{"compound": "orthorhombic BaCu2S2 (100) deposited on tetragonal Ba3SiO5 (112)", "method": "r2SCAN+rVV10", "work of separation W_sep [J/m2]": 1.40, "minimum interfacial distance [angstrom]": 2.48, "interfacial dipole [eV]": 0.987}
{"compound": "tetragonal SnO (001) deposited on monoclinic AlGa3N4 (010) [wurtzite (11-20)]", "method": "r2SCAN+rVV10", "work of separation W_sep [J/m2]": 0.850, "minimum interfacial distance [angstrom]": 2.73, "interfacial dipole [eV]": -1.08}
{"compound": "tetragonal SnO2 (110) deposited on hexagonal Sc2O2S (0001)", "method": "r2SCAN+rVV10", "work of separation W_sep [J/m2]": 0.754, "minimum interfacial distance [angstrom]": 2.21, "interfacial dipole [eV]": 0.489}
{"compound": "Zr-terminated SrZrO3 (101)–Nb (110) interface", "method": "r2SCAN+rVV10", "remark": "this method failed a lab check: a work of adhesion's change between two substrates", "work of separation W_sep [J/m2]": 1.80, "metal–substrate work of adhesion Wa (not exceeding 2σ_metal) [J/m2]": 1.80, "Young contact angle θY [°]": 106}
{"compound": "tetragonal Nb4N5 (001) deposited on cubic TiN (100)", "method": "r2SCAN+rVV10", "work of separation W_sep [J/m2]": 3.31, "minimum interfacial distance [angstrom]": 2.11, "contact potential Vc [eV]": 0.176}
{"compound": "rhombohedral Bi (01-12) deposited on orthorhombic NiSi (011)", "method": "r2SCAN+rVV10", "work of separation W_sep [J/m2]": 1.27, "minimum interfacial distance [angstrom]": 2.68, "contact potential Vc [eV]": -0.690}
{"compound": "orthorhombic MoO3 (100) deposited on cubic perovskite KMgH3 (110)", "method": "r2SCAN+rVV10", "work of separation W_sep [J/m2]": 1.57, "minimum interfacial distance [angstrom]": 1.81, "interfacial dipole [eV]": 3.69}
{"compound": "Pm-3m TbZn(100) on P63/mmc PtSn(10-10), fit 3", "method": "r2SCAN+rVV10", "work of separation W_sep [J/m2]": 2.79, "minimum interfacial distance [angstrom]": 2.87, "contact potential Vc [eV]": -1.47}
{"compound": "R-3m Sr3P2O8(0001) on P63/m Ca5P3O12F(0001)", "method": "r2SCAN+rVV10", "work of separation W_sep [J/m2]": 1.05, "minimum interfacial distance [angstrom]": 2.34, "interfacial dipole [eV]": -1.31}
{"compound": "δ-TaNi3 (010) deposited on half-Heusler ZrCoBi (110)", "method": "r2SCAN+rVV10", "remark": "this method failed a lab check: work of separation", "work of separation W_sep [J/m2]": 3.60}
{"compound": "cubic AlAs (111)B deposited on trigonal La2O3 (0001), fit 2", "method": "r2SCAN+rVV10", "work of separation W_sep [J/m2]": 1.33, "minimum interfacial distance [angstrom]": 1.72, "interfacial dipole [eV]": 0.700}
{"compound": "tetragonal SrHBr (001) deposited on cubic BaSnO3 (100), fit 2", "method": "r2SCAN+rVV10", "work of separation W_sep [J/m2]": 0.302, "minimum interfacial distance [angstrom]": 3.06, "interfacial dipole [eV]": -0.345}
{"compound": "Fmmm Cs2P3(100) on F-43m InP(110)", "method": "r2SCAN+rVV10", "work of separation W_sep [J/m2]": 0.363, "minimum interfacial distance [angstrom]": 2.61, "interfacial dipole [eV]": -1.69}
{"compound": "3C-Ag (100) deposited on rhombohedral NaErS2 (10-14), fit 2", "method": "r2SCAN+rVV10", "remark": "this method failed a lab check: work of separation", "work of separation W_sep [J/m2]": 0.786}
{"compound": "half-Heusler LiAlSi (110) deposited on cubic ZnTe (110)", "method": "r2SCAN+rVV10", "work of separation W_sep [J/m2]": 1.36, "minimum interfacial distance [angstrom]": 2.42, "interfacial dipole [eV]": -0.413}
{"compound": "orthorhombic CrB (010) deposited on TiSi2 (111) (Fddd), fit 2", "method": "r2SCAN+rVV10", "work of separation W_sep [J/m2]": 4.02, "minimum interfacial distance [angstrom]": 2.05, "contact potential Vc [eV]": -0.308}